DFT results

Within r2SCAN, Nb₂ZrZnO₈ (space group #13) is found to have a V/N of 11.6 Å^3/atom.